[r²SCAN] AsGa [No. 216], titanium on the gallium sublattice at the As-core 30° Shockley partial dislocation, Burgers vector 1/6⟨112⟩, line along ⟨110⟩, glide plane (111), core structure: glide set, with its core atoms paired along the line, one defect per 16.0 Å of line (remark: this method missed its lab check in Si): binding energy to the dislocation in charge state 0 (positive = attractive) = 0.47 eV
[r²SCAN] Si [No. 227], Al_i at the core of the undissociated 60° dislocation, Burgers vector 1/2⟨110⟩, line along ⟨110⟩, glide plane (111), core structure: glide set, with a 5/7 ring and its core atoms paired along the line, one defect per 15.4 Å of line (remark: this method missed its lab check; the clean dislocation would itself be charged): binding energy to the dislocation in charge state +1 (positive = attractive) = 1.38 eV
[HSE06 on r2SCAN geometries] OZn [No. 186], Cu interstitial at an a-type TED, Burgers vector 1/3⟨11-20⟩, line along [0001], glide plane (1-100), core structure: 8 ring, one defect per 10.4 Å of line (remark: the same calculation in r2SCAN missed its lab check in Si): segregation energy to the dislocation with E_F at VBM + 0.21 eV, sign chosen so that positive means attraction = 1.81 eV, segregation energy to the dislocation with E_F at VBM + 2.45 eV, sign chosen so that positive means attraction = 1.81 eV
[r²SCAN] AlN [No. 186], Cd replacing Al at a screw-type threading dislocation with a c-type Burgers vector, Burgers vector [0001], line along [0001], lowest core structure found, one defect per 10.0 Å of line (remark: this method missed its lab check in Si): binding energy to the dislocation in charge state -1 (positive = attractive) = 2.84 eV, binding energy to the dislocation in charge state 0 (positive = attractive) = 3.80 eV
[HSE06 on r2SCAN geometries] CSi [No. 186], N on the C sublattice at the Si-terminated core of the Frank partial dislocation of vacancy character, 4H polytype, Burgers vector 1/4[0001], line along ⟨11-20⟩, fault plane (0001), lowest core structure found, one defect per 12.3 Å of line (remark: the same calculation in r2SCAN missed its lab check in Si): segregation energy to the dislocation with E_F at VBM + 0.59 eV, sign chosen so that positive means attraction = 0.39 eV, segregation energy to the dislocation with E_F at VBM + 2.27 eV, sign chosen so that positive means attraction = 0.86 eV
[HSE06 on r2SCAN geometries] AsB [No. 216], germanium on the boron sublattice at the As-core 90° Shockley partial dislocation, Burgers vector 1/6⟨112⟩, line along ⟨110⟩, glide plane (111), core structure: glide set, with the double-period reconstruction, one defect per 13.5 Å of line (remark: the same calculation in r2SCAN missed its lab check in Si; the core shifts or is rebuilt, so it depends on the defects' spacing; includes the potential of a charged line, which depends on the cell): segregation energy to the dislocation with E_F at VBM + 0.13 eV, sign chosen so that positive means attraction = 0.69 eV, segregation energy to the dislocation with E_F at VBM + 0.89 eV, sign chosen so that positive means attraction = 1.55 eV
[r²SCAN] Ge [No. 227], tellurium replacing germanium at the Shockley partial of 90° character, Burgers vector 1/6⟨112⟩, line along ⟨110⟩, glide plane (111), core structure: glide set, with the double-period reconstruction, one defect per 16.1 Å of line (remark: this method missed its lab check in Si): dislocation binding energy with the Fermi level at the middle of the band gap, positive if attractive, defect charge +2 in the bulk and +1 at the dislocation core = 0.79 eV, binding energy to the dislocation in charge state +1 (positive = attractive) = 0.94 eV
[r²SCAN] GaN [P63mc], Ca on Ga's site at the perfect basal screw dislocation, Burgers vector 1/3⟨11-20⟩, line along ⟨11-20⟩, core structure: shuffle set, in the middle of a six-membered ring, one defect per 12.7 Å of line (remark: this method missed its lab check in Si): binding energy to the dislocation in charge state -1 (positive = attractive) = 1.77 eV, binding energy to the dislocation in charge state 0 (positive = attractive) = 1.97 eV